First-principles data

crystal  symmetry  theory  remark  mean electron effective mass [electron masses]
hafnium germanate (HfGeO4)  I4_1/amd  r²SCAN+D3(BJ)  -  0.47
Na2GaAlO4  I-4  WC  -  0.38
Na3SbS2Se2  Fmm2  DFT-PBEsol  -  0.67
BeTlAlSe4  I-4  DFT (LDA)  -  0.13
GaAlPSb  Pmm2  BLYP  doubtful: the gap is so narrow that the bands may be inverted  0.14
Li2CaZnSb2  P-4m2  DFT-r2SCAN  -  0.15
Cs4SiGeS6  Cm  DFT-PBEsol  doubtful  1.84
Cs2HgSnS4  C2  DFT-PBEsol  -  0.37
CaSb2SnO6  R3  HLE16  -  1.14
NaInGa2S4  I4/m  DFT (LDA)  -  0.37
MgCd2Zn3Te6  Cm  r²SCAN+D3(BJ)-ATM  -  0.12
Na2BaSrAs2  P-4m2  r²SCAN+D3(BJ)  -  0.22
Ca2CdI2Br4  C2/m  rVV10  -  0.35
Pb6S3Se2Te  P3m1  DFT-r2SCAN  doubtful  0.42
Ba2ScAsO6  Fm-3m  DFT-r2SCAN  -  0.56
LuZnAsO  R-3m  r²SCAN+D3(BJ)  -  0.29
In2S2Se  I4_1md  DFT (LDA)  -  0.23
Cd2BeZnS3Se  Pm  mBEEF  -  0.21
Ag3HfF7  Cm  DFT-r2SCAN  -  0.65
CdHg3F8  Pm  r²SCAN+SOC  -  0.29
CaAl2As2  R-3m  optB88-vdW  -  0.34
Li3Lu2ScTe6  P-31m  AM05  -  0.46
GaBAl4N6  Cm  DFT-PBEsol  -  0.38
GaPbIO6  P312  DFT (LDA)  -  0.47
SrV2PdO8  P-3  r²SCAN+D3(BJ)-ATM  -  2.80
La2SH4  R-3m  DFT-HSE06  -  0.58
Li2InCl3  Immm  r²SCAN+SOC  -  0.57
RbCs2NbO4  I-42m  DFT-r2SCAN  -  0.53
Hg3MoN4  Pmn2_1  HISS  -  0.97
RbInS2  I-4m2  DFT-PBEsol  -  0.22
CsMgInBr2Cl4  C2  DFT-r2SCAN  -  0.82
Al2In2GaN5  R-3m  DFT-r2SCAN  doubtful  0.31